DFT results

Ga2AlN2P (#156), neutral Ga vacancy (site 2 of 4), 36-atom cell, from the pure elements | SevenNet-0 (machine-learned potential) | ΔEf: 1.9 eV